1. tetragonal VPd3 (P4/mmm): vdW-DF3-opt2 electronic density of states near the Fermi level (within about 0.4 eV) 1.006 states/eV per atom